* Li₂InBS₄ [I-4]: DFT (PBEsol) lowest q = 0 optical phonon frequency ν_opt (minus sign if imaginary) 106.2 cm-1
* Mg₂GeO₄ [Fd-3m]: sX-LDA calculated lowest direct bandgap 4.979 eV; vs experiment: Mg2GeO4 (spinel, Fd-3m): optical gap 5.1 eV (film, spectroscopic ellipsometry)
* HfZrNb₂Ge₂ [I4mm]: MACE-MPA-0 (machine-learned potential) (remark: without LO-TO splitting) highest optical phonon frequency at Γ 233 cm-1
* HfSnO₄ [Cmmm], pressurized to 3 GPa: r2SCAN meta-GGA largest Sn–ligand distance in the first coordination shell 2.071 angstrom, dilatation ΔV/V -1.328 %
* In₃IrAu₂ [P4/mmm]: HSE06 hybrid DFT calculated electronic band gap 0.00 eV
* LiZn₂GaAl [I-4m2]: HSE06 hybrid DFT DOS within ~0.2 eV of E_F 0.336 states/eV per atom
* Sr₂RuCdO₆ [C2/m]: MACE-MPA-0 (machine-learned potential) lowest q = 0 optical phonon frequency ν_opt (minus sign if imaginary) 63.17 cm-1
* AgCuIn [I4mm]: PET-OMAD-S (machine-learned potential) cell volume per atom 16.5 Å^3/atom
* Sr2Ca4TeSe5 [C2]: HSE06 hybrid DFT calculated electronic band gap 2.82 eV
* Cs₃KH₃Br [Pmmm]: DFT (PBEsol) average ε_∞ 2.926, isotropically averaged refractive index n(λ → ∞) 1.711
* InSiS₃ [C2/m]: r2SCAN+D3(BJ) B_0 28 GPa
* LaRh₂B₂P [I4/mmm]: DFT (PBEsol) lowest q = 0 optical phonon frequency ν_opt (minus sign if imaginary) -87.84 cm-1
* Na₂TaBiO₆ [R3], pressurized to 8 GPa: DFT (PBEsol) (remark: doubtful: the cell may not be fully relaxed) lowest q = 0 optical phonon frequency ν_opt (minus sign if imaginary) 47.69 cm-1
* Mn₂PtPd [P4/mmm]: SevenNet-0 (machine-learned potential) (remark: not the ground state; without LO-TO splitting) highest optical phonon frequency at Γ 202 cm-1
* TiRh2Pd [P4/mmm]: HSE06 hybrid DFT DOS within ~0.2 eV of E_F 0.527 states/eV per atom, Fermi velocity averaged over the Fermi surface 5.478 10⁵ m/s, polycrystalline shear modulus in the Voigt-Reuss-Hill approximation 130.3 GPa, Hill Young's modulus E_H 331.5 GPa, C11 371.4 GPa, C12 169.4 GPa
* SrRhAs [P63/mmc]: rSCAN cell volume per atom 23.2 Å^3/atom
* InCu₂Sn₄ [R-3m], (11-20) in-plane biaxial strain of +2%: optB86b-vdW DOS within ~0.2 eV of E_F 0.414 states/eV per atom
* Mg2Cd4S3Se3 [Cm]: DFT (PBEsol) B_0 72 GPa
* Pd₄Ga [Cmmm], with the lattice vectors of Pd₄Si: HSE06 hybrid DFT lowest q = 0 optical phonon frequency ν_opt (minus sign if imaginary) 113.7 cm-1
* Hf₂Ta₂C₃ [I4/mmm]: r2SCAN meta-GGA density 13.56 g cm⁻³, average nearest-neighbor distance ⟨d_NN⟩ 2.205 angstrom, a-axis length 4.561 angstrom, lattice parameter c 8.890 angstrom, mean Ta-site bond distance (CN = 4) 2.252 angstrom
* AuAl [P2₁3]: SevenNet-l3i5 (machine-learned potential) (remark: without LO-TO splitting) highest optical phonon frequency at Γ 227 cm-1
* Ti4N4At3Br [Fmm2]: r2SCAN+D3(BJ) cell volume per atom 21.1 Å^3/atom
* NaGaS2 [I-42d]: MVS reciprocal of the direction-averaged inverse hole effective mass 0.737 m0
* AlRh [Cmmm]: r2SCAN meta-GGA cell volume per atom 13.2 Å^3/atom